Simulation summary

compound, system, functional, remark, thermochemical threshold energy at 0 K [eV]
H⁻ production by DEA to gas-phase CF3CH2CH3 with CF3CH2CH2 as the neutral fragment, "parent molecule: 1,1,1-trifluoropropane", PBE0-D3(BJ)//ωB97X-D3(BJ), not checked against measurements, 3.62
polar dissociation of an isolated ZrHCl2 molecule to ZrHCl⁺ and Cl⁻ by electron impact, -, ωB97M-V//ωB97X-D3(BJ), not checked against measurements, 8.77
polar dissociation of an isolated HfF2Cl molecule to HfF2⁺ and Cl⁻ by electron impact, -, B2GP-PLYP-D3(BJ)//ωB97X-D3(BJ), not checked against measurements, 9.27
F⁻ production by DEA to gas-phase PbF2 with PbF as the neutral fragment, -, CCSD(T)//ωB97X-D3(BJ), not checked against measurements, 1.13
"e + Rh(PF3) → Rh+ + PF3- + e (ion-pair production, gas phase)", -, B2GP-PLYP-D3(BJ)//ωB97X-D3(BJ), not checked against measurements; an atom's spin-orbit lowering may be too small, 10.12
gas-phase dissociative electron attachment e⁻ + Si(OH)(OEt)2 → Si(OEt)2 + OH⁻, -, r²SCAN-D4//ωB97X-D3(BJ), not checked against measurements, 1.94
H⁻ production by DEA to gas-phase Si2H6 with Si2H5 as the neutral fragment, -, PBE0-D3(BJ)//ωB97X-D3(BJ), not checked against measurements, 3.00
the gas-phase dissociative ionization e⁻ + HfCpH → HfCp + H⁺ + 2 e⁻, -, PBE0-D3(BJ)//ωB97X-D3(BJ), not checked against measurements; a ground state's spin is unsure; a structure keeps a stray imaginary mode, 16.64
gas-phase dissociative ionization e⁻ + Mo(NtBu)2Br → Mo(NtBu)Br⁺ + NtBu + 2 e⁻, -, B2GP-PLYP-D3(BJ)//ωB97X-D3(BJ), not checked against measurements; spin-contaminated, 12.12
the gas-phase dissociative electron attachment e⁻ + MeCpH → C6H7 (SMILES [CH2]C1=CC=CC1) + H⁻, parent molecule: 1-methylcyclopentadiene, B2GP-PLYP-D3(BJ)//ωB97X-D3(BJ), not checked against measurements; spin-contaminated, 2.97
electron-induced heterolytic cleavage of gas-phase ZnO into the Zn cation and the O anion, -, CCSD(T)//ωB97X-D3(BJ), not checked against measurements; the neutral has a lower form, 9.05
the gas-phase ion-pair formation e⁻ + NbO(OH)2 → NbO(OH)⁺ + OH⁻ + e⁻, -, ωB97M-V//ωB97X-D3(BJ), not checked against measurements, 10.92
gas-phase dissociative electron attachment e⁻ + TeCl(NHMe) → Te(NHMe) + Cl⁻, -, ωB97M-V//ωB97X-D3(BJ), not checked against measurements, -0.83
gas-phase dissociative ionization e⁻ + SiMe3(Me-amd) → SiMe3 + Me-amd⁺ (rearranged) + 2 e⁻, "Me-amd: N,N'-dimethylacetamidinato", r²SCAN-D4//ωB97X-D3(BJ), not checked against measurements, 12.00
gas-phase dissociative electron attachment e⁻ + MoO2Cl(OEt) → MoO2Cl⁻ + OEt, -, r²SCAN-D4//ωB97X-D3(BJ), not checked against measurements; a ground state's spin is unsure; a structure keeps a stray imaginary mode, 1.86
gas-phase ion-pair formation e⁻ + IrMe → Ir⁻ + CH3⁺ + e⁻, -, CCSD(T)//ωB97X-D3(BJ), not checked against measurements, 11.02
the gas-phase ion-pair formation e⁻ + Al(SiH3)Cl → Al(SiH3)⁺ + Cl⁻ + e⁻, -, r²SCAN-D4//ωB97X-D3(BJ), not checked against measurements, 7.79
electron-impact ion-pair formation from gas-phase AlH(OH) yielding AlH⁺ and OH⁻, -, PBE0-D3(BJ)//ωB97X-D3(BJ), not checked against measurements, 10.58
gas-phase dissociative ionization e⁻ + Si(NMe2)2(OEt) → Si(NMe2)2⁺ + OEt + 2 e⁻, -, PBE0-D3(BJ)//ωB97X-D3(BJ), not checked against measurements; a structure keeps a stray imaginary mode, 10.18
dissociative electron attachment to gas-phase Al(OH)3 producing Al(OH)2⁻ and OH, -, CCSD(T)//ωB97X-D3(BJ), not checked against measurements, 4.10
gas-phase dissociative ionization e⁻ + AlMe(iBu) → Al(iBu)⁺ + CH3 + 2 e⁻, -, B2GP-PLYP-D3(BJ)//ωB97X-D3(BJ), not checked against measurements, 9.04
the gas-phase dissociative electron attachment e⁻ + AsH2(OMe) → AsH(OMe) + H⁻, -, CCSD(T)//ωB97X-D3(BJ), not checked against measurements, 2.25
dissociative electron attachment to gas-phase FeF(CO) producing FeF⁻ and CO, -, B2GP-PLYP-D3(BJ)//ωB97X-D3(BJ), not checked against measurements; spin-contaminated, 0.15
gas-phase dissociative ionization e⁻ + Hf(NH2)2(NMe2)2 → Hf(NH2)(NMe2)2 + NH2⁺ + 2 e⁻, -, PBE0-D3(BJ)//ωB97X-D3(BJ), not checked against measurements, 15.52